DFT results

According to RPBE+D3, the (11-20) surface of K4BePAs in R3m (14.2 Å film) (remark: doubtful: it includes the strain energy of another functional's geometry) has a surface energy of 0.42 J/m2. At the DFT (PBEsol) level, the (1 0 1) face of TlSe-type InSe2Tl (slab thickness = 10.4 Å) shows a surface energy of 0.46 J/m2. At the r2SCAN meta-GGA level, the (100) surface of LaCuOSe in P4/nmm (8.0 Å film) shows a surface energy of 0.80 J/m2. At the r2SCAN meta-GGA level, the (0001) face of ilmenite-type NiO3Ti (slab thickness = 18.1 Å) (remark: not the ground state; doubtful: it includes the strain energy of another functional's geometry) shows a surface energy of 1.94 J/m2. At the PBE+D3(BJ) level, the (11-20) face of wurtzite MgSe in P6_3mc (slab thickness = 10.6 Å) (remark: doubtful: it includes the strain energy of another functional's geometry) shows a surface energy of 0.60 J/m2. At the r2SCAN meta-GGA level, the (11-20) surface of PbCdSSe in R3m (4.2 Å film) (remark: doubtful: it includes the strain energy of another functional's geometry) shows a surface energy of 0.30 J/m2. At the DFT (PBEsol) level, the (11-20) face of Li2Pt in P6/mmm (slab thickness = 8.3 Å) shows a surface energy of 0.97 J/m2. According to DFT-LDA, the (0 1 0) face of BrCsI5RbSi in Imm2 (slab thickness = 7.9 Å) (remark: doubtful: it includes the strain energy of another functional's geometry) has a surface energy of 0.14 J/m2. At the BLYP level, the (1 0 0) face of CoFeNi in I4mm (slab thickness = 6.1 Å) (remark: doubtful: it includes the strain energy of another functional's geometry) shows a surface energy of 1.94 J/m2. According to DFT-LDA, the (0 0 1) face of GeO3Pb in C2/m (slab thickness = 13.4 Å) (remark: doubtful: it includes the strain energy of another functional's geometry) has a surface energy of 0.49 J/m2. At the DFT (PBE) level, the (0001) face of hexagonal La2O3 (slab thickness = 6.2 Å) shows a surface energy of 0.64 J/m2. According to r2SCAN meta-GGA, the (1 0 0) face of Ge2NiPd in Pmn2_1 (slab thickness = 5.3 Å) has a surface energy of 1.27 J/m2. According to PBE+D3, the (0 1 0) face of CO4Si in Cc (slab thickness = 11.7 Å) (remark: doubtful: it includes the strain energy of another functional's geometry) has a surface energy of 0.57 J/m2. At the WC level, the (111) surface of NaTl-type LiCd in Fd-3m (7.8 Å film) (remark: doubtful: it includes the strain energy of another functional's geometry) shows a surface energy of 0.71 J/m2. According to PET-OMat-S (machine-learned potential), the (1 1 0) face of LaMgSi in I4_1md (slab thickness = 7.7 Å) has a surface energy of 0.87 J/m2. At the rSCAN level, the (100) surface of WMoN in I-4m2 (8.5 Å film) (remark: doubtful: it includes the strain energy of another functional's geometry) shows a surface energy of 2.02 J/m2. According to r2SCAN meta-GGA, the (100) surface of HfSiO4 in Pmn21 (7.5 Å film) (remark: doubtful: it includes the strain energy of another functional's geometry) has a surface energy of 1.16 J/m2. At the DFT (PBE) level, the (11-20) face of AgCuLi4Sb2 in R3m (slab thickness = 6.9 Å) shows a surface energy of 0.49 J/m2. At the DFT (PBE) level, the (0 1 0) face of CdMg2O3 in Immm (slab thickness = 4.4 Å) (remark: doubtful: it includes the strain energy of another functional's geometry) shows a surface energy of 0.56 J/m2. At the DFT (PBE) level, the (11-20) face of AuGeY in P6_3mc (slab thickness = 6.7 Å) shows a surface energy of 1.23 J/m2. At the DFT (PBE) level, the (100) surface of Ni3Fe in Pmmn (4.1 Å film) shows a surface energy of 1.98 J/m2. At the r2SCAN meta-GGA level, the (10-11) face of CaAl2Si2-type As2BaCd2 in P-3m1 (slab thickness = 6.9 Å) shows a surface energy of 0.72 J/m2. In experiments on Fe (bcc, Im-3m), the mean surface energy is 2.1 J/m². According to PET-OMat-S (machine-learned potential), the (1 1 0) face of Fe in Fm-3m (slab thickness = 8.4 Å) has a surface energy of 2.64 J/m2. Experimentally, Co (Fm-3m) has a mean surface energy of 1.95 J/m² (solid-vapour, near melting point). At the MACE-MPA-0 (machine-learned potential) level, the (0 0 1) face of Co in Fm-3m (slab thickness = 15.7 Å) shows a surface energy of 2.61 J/m2.